Calculated properties

| compound | space group | system | functional | remark | result | observed |
|---|---|---|---|---|---|---|
| AsSeCl | P63mc | sheet, 1 layer | mTASK | - | calculated band-gap energy 2.3 eV | - |
| Mn2Ir2Ni5 | C2/m, No. 12 | - | LAK | doubtful: it includes the strain energy of another functional's geometry | formation energy -0.1 eV atom⁻¹ | - |
| silver antimony sulfide | P2/c, No. 13 | (010) slab, thickness t = 11.4 Å | DFT (PBEsol) | - | VBM depth below vacuum 4.3 eV | - |
| CaMgSb | I4/mmm, No. 139 | (100) slab, thickness t = 4.4 Å | r2SCAN meta-GGA | - | VBM depth below vacuum 3.5 eV | - |
| cotunnite lead chloride | Pnma, No. 62 | - | r2SCAN meta-GGA | - | formation energy -1.4 eV atom⁻¹ | formation enthalpy = -359.4 kJ/mol (C23, 298.15 K) |
| CaLa4Zn5 | P4/mmm, No. 123 | (101) slab, thickness t = 10.8 Å | MACE-MPA-0 (machine-learned potential) | - | surface energy γ 0.9 J m⁻² | - |
| YInI6 | C2, No. 5 | freestanding sheet, layer count 1 | MS1 | - | calculated band-gap energy 2.3 eV | - |
| Cs2TlTiCl6 | R-3, No. 148 | Cl-site Se, on 1 of 18 sublattice sites | r2SCAN meta-GGA | - | net spin magnetisation per cell 2 μB; highest spin moment of any atom 0.872 μB | - |
| hafnium disilicide | C2/c, No. 15 | Si-site Co (next to 4 Hf and 4 Si), on 1 of 20 sublattice sites | BEEF-vdW | - | mean density of states in a window of roughly ±0.4 eV centred on E_F 0.341 states/eV per atom | - |
| ScPd12Sn3 | P4/mmm, No. 123 | neutral Sc-on-Pd antisite (site 3 of 5), 32-atom host supercell | r2SCAN meta-GGA | - | mean density of states in a window of roughly ±0.4 eV centred on E_F 0.381 states/eV per atom | - |
| BaPbCr2O8 | I-4, No. 82 | - | r2SCAN meta-GGA | - | harmonic average of the effective mass of holes over crystal directions 1.799 m₀; enthalpy of mixing ΔH_mix from the I41/a end members BaCrO4 and PbCrO4 8.550 meV per atom | - |
| Hf3S2SeTe3 | R3, No. 146 | freestanding sheet, layer count 1 | rVV10 | - | cleavage energy E_cl 0.4 J m⁻² | - |
| CrZn4 | - | (110) film, about 13 Å thick ({210} on the underlying cubic axes), with Cu for the outermost Zn | r2SCAN meta-GGA | - | mean density of states in a window of roughly ±0.2 eV centred on E_F 0.322 states/eV per atom; degree of spin polarisation around E_F -13.70 % | - |
| zirconium monotelluride | - | neutral Zr vacancy defect in a sheet, 36-atom host supercell, Zr-rich regime | r2SCAN+D3(BJ)-ATM | doubtful: it includes the strain energy of another functional's geometry | defect formation enthalpy ΔH_f 0.9 eV | - |
| YAlCO | R-3m, No. 166 | - | N12 | - | effective mass of electrons 0.37 m₀ | - |
| La2Co7PtSi2 | C2/m, No. 12 | - | DFT (PBEsol) | - | average distance between Pt and its 8 nearest neighbours 2.628 Å; average distance between Co and its 8 nearest neighbours 2.481 Å | - |
| AgAlTeSe | I212121, No. 24 | - | DFT (PBEsol) | - | volume 27 Å3/atom | - |
| Na2MnSnSe4 | I-4, No. 82 | - | PBEsol+DMFT | - | maximum PM-phase persistent d-shell moment 4.783 μB; largest equal-time local magnetic moment of any d shell 4.806 μB | - |
| Mg9In2Al | P4/mmm, No. 123 | Mg-site Ga (site 1 of 4), on 1 of 36 sublattice sites | optB88-vdW | doubtful: it includes the strain energy of another functional's geometry | substitutional energy -0.1 eV | - |
| NbW8 | I4/mmm, No. 139 | (100) slab, thickness t = 14.3 Å | DFT (PBEsol) | - | work function 4.4 eV | - |
| Fe2CoNi3 | P-3m1, No. 164 | (11-20) slab, thickness t = 3.7 Å | HSE06 hybrid DFT | doubtful: the cells may be in different spin or electronic states, so their differences needn't come from the stated change | magnetization M 1.8 μB per atom | - |
| Ta2Te3 | - | Te-site I (site 1 of 3) in a sheet, on 1 of 18 sublattice sites | r2SCAN+SOC | doubtful: it includes the strain energy of another functional's geometry | substitutional energy 0.5 eV | - |
| Hg2Zn8S2Te5Se3 | C2, No. 5 | - | mBJ | - | harmonic average of the effective mass of holes over crystal directions 0.394 m₀; median energy of optical transitions 5.472 eV | - |
| Cr2Pd9Sb | P4/mmm, No. 123 | neutral Cr vacancy defect, 24-atom host supercell | HLE17 | - | mean density of states in a window of roughly ±0.4 eV centred on E_F 0.920 states/eV per atom; degree of spin polarisation around E_F 37.98 %; net spin magnetisation per cell 12.13 μB; highest spin moment of any atom 4.088 μB | - |